We ran PBEsol on HSE06 geometries on a carbon interstitial in diamond cubic silicon [Fd3̄m, #227] (charge +1, spin 1/2, about C2v symmetry, nucleus: Si with 4 Si at 2.34 to 2.36 Å, 6.77 Å from the atom with the most spin, mean of 4 alike) (remark: another electronic state than HSE06's) and found that its spin density integrated over the atom's Voronoi cell is 0.002 electrons. When the hafnium vacancy in monoclinic hafnium oxide (charge -3, spin 1/2, about C1 symmetry, nucleus: Hf with 7 O at 2.05 to 2.25 Å, 4.05 Å from the atom with the most spin) is calculated with PBEsol on HSE06 geometries (remark: this charge is never the stable one), the spin density integrated over the atom's Voronoi cell is 0.008 electrons. We ran PBEsol on HSE06 geometries on a vacancy–vacancy defect pair (V_C–V_Si) in 4H-silicon carbide (4H polytype, charge 0, spin 1, on the hexagonal site of Si and the quasi-cubic site of C, about Cs symmetry, nucleus: Si with 4 C at 1.83 to 1.91 Å, 1.83 Å from the atom with the most spin, mean of 2 alike, the 2nd highest in isotropic coupling's size of 3 such) (remark: the ground state is unsure) and found that its spin density integrated over the atom's Voronoi cell is 0.008 electrons. We ran DFT-HSE06 on a substitutional arsenic impurity at the silicon site in β-silicon nitride (charge -2, spin 1/2, about C1 symmetry, nucleus: Si with 4 N at 1.71 to 1.77 Å, 3.11 Å from the atom with the most spin) (remark: this charge is never the stable one) and found that its spin density integrated over the atom's Voronoi cell is 0.004 electrons, its integrated s spin density inside the atomic PAW sphere is 0.002 electrons and its PAW-sphere p spin population of the atom is 0.001 electrons. We ran PBEsol on HSE06 geometries on a carbon–oxygen defect pair (C_Si–Oᵢ) in alpha-quartz silica (charge +1, spin 1/2, about C1 symmetry, nucleus: Si with 4 O at 1.61 to 1.62 Å, 2.97 Å from the atom with the most spin) and found that its spin density integrated over the atom's Voronoi cell is 0.000 electrons.